First-principles data

r2SCAN+U predicts that the (100) surface of Cu2NiTeO6 [I212121] has a γ_surf of 1.4 J m-2.
r²SCAN gives BiSn₂Sr₅ [I4/mcm] a bulk elastic modulus of 30 GPa.
r²SCAN gives N₅Rb₃W₂ [I4₁] a mass per unit volume of 5.42 g/cm3, a decomposition energy (negative if stable) of 15 meV/atom and an atomization energy per atom of 4.83 eV/atom.
r²SCAN gives GeLi₂Te₄Zn [I4̄] a ΔEf of -0.6 eV/atom.
r2SCAN+rVV10 predicts that ordered Sc₁.₅In₀.₅N [P6₃/mmc] has a G-modulus of 95 GPa and a Young's modulus (Y) of 230 GPa.
HSE gives LaO₉Ta₃ [P2₁/m] a net spin moment of 0.0 Bohr magnetons per atom.
r2SCAN+rVV10 predicts that La₂NiS [Cmcm] has a net spin moment of 0.0 Bohr magnetons per atom.
r²SCAN predicts that Mg₂S₄SeZn₃(101) surface [I4̄m2] has a γ_surf of 0.7 J m-2.
r²SCAN predicts that BCr₃O₆ [Pnma] (remark: the magnetic order is undecided) has a net spin moment of 0.0 Bohr magnetons per atom.
r²SCAN predicts that TiNb2C2 [R-3m] has a bulk elastic modulus of 237 GPa.
r2SCAN+rVV10 gives Bi₄Pt₃Te₂ [P31m] a ΔEf of -0.3 eV/atom.
r²SCAN gives CoFe₉Tc₃(011̄) surface [P1] a γ_surf of 2.6 J m-2.
r2SCAN+rVV10 predicts that Te₃Tl₂Zr [C2/m] has a net spin moment of 0.0 Bohr magnetons per atom.
r²SCAN predicts that F₄₈In₈MoP₇ [P1̄] has a mass per unit volume of 3.65 g/cm3, a decomposition energy (negative if stable) of 74 meV/atom and an atomization energy per atom of 4.03 eV/atom.
r²SCAN predicts that HfLuN₂ [I4₁/amd] has a mass per unit volume of 12.92 g/cm3, an atomization energy per atom of 7.07 eV/atom and a DOS(EF) of 0.217 per eV per atom.
r²SCAN gives In₂MgTh [P4/mmm] a bulk elastic modulus of 66 GPa.